Simulation summary

compound & case & theory & metastable charge-state transition level (2−/1−) referenced to the VBM [eV] \\
\hline
zinc-blende ZnS & complex of H in an interstitial position and Zn-site Na & r2SCAN & 1.53 \\